La2FeCo2 [Immm] by r²SCAN → nearest neighbours (Fe–Co) 2.38 Å, nearest neighbours (La–Co) 3.03 Å
V2NiPt8 [Immm] by r²SCAN → nearest neighbours (V–Pt) 2.57 Å, nearest neighbours (Ni–Pt) 2.59 Å
monoclinic Li2V(CO3)(PO4) [P21] by r2SCAN+U → nearest neighbours (C–O) 1.25 Å, nearest neighbours (P–O) 1.52 Å, nearest neighbours (Li–O) 1.89 Å, nearest neighbours (V–O) 1.94 Å
monoclinic C12H20Cl2N2O2Pd [P21] by r2SCAN+rVV10 → nearest neighbours (H–C) 1.09 Å, nearest neighbours (N–C) 1.29 Å, nearest neighbours (C–O) 1.31 Å, nearest neighbours (N–Pd) 2.01 Å, nearest neighbours (Pd–Cl) 2.29 Å
rhombohedral SrLa2Pt [R-3m] by r²SCAN → nearest neighbours (La–Pt) 2.93 Å, nearest neighbours (Sr–Sr) 4.27 Å
tetragonal Zr4AuGe [P4/mcc] by r²SCAN → nearest neighbours (Au–Au) 2.76 Å, nearest neighbours (Ge–Ge) 2.76 Å, nearest neighbours (Zr–Ge) 2.86 Å
orthorhombic CaRu2GaC [Cmcm] by r²SCAN → nearest neighbours (Ru–C) 1.83 Å, nearest neighbours (Ru–Ga) 2.52 Å, nearest neighbours (Ca–C) 2.75 Å
tetragonal Ni9Ga2Al [P4/mmm] by r²SCAN → nearest neighbours (Ni–Al) 2.49 Å, nearest neighbours (Ni–Ni) 2.49 Å, nearest neighbours (Ni–Ga) 2.50 Å